DFT results

Compound	Space group	Method	Atomic volume [Å³ per atom]
RuSnSi2As5	P4mm, tetragonal	r2SCAN+rVV10	20.5
Zr3CoC	Cmcm, orthorhombic	r2SCAN meta-GGA	16.7